DFT results

one H2 molecule on free-standing graphene with a single C vacancy, in its physisorption well / r2SCAN+rVV10 (remark: the molecule can also react with the sheet) / largest displacement of an atom of the sheet: 0.01 Å / net spin moment: 2 μB